Simulation summary

the Fe-Ru-Rh compound Fe4RuRh15 in P4/mmm was studied in r²SCAN, where its mean atoms-in-molecules (AIM) basin volume for Fe equals 9.9 Å³, its mean atoms-in-molecules (AIM) basin volume for Ru equals 13.3 Å³ and its mean atoms-in-molecules (AIM) basin volume for Rh equals 14.5 Å³.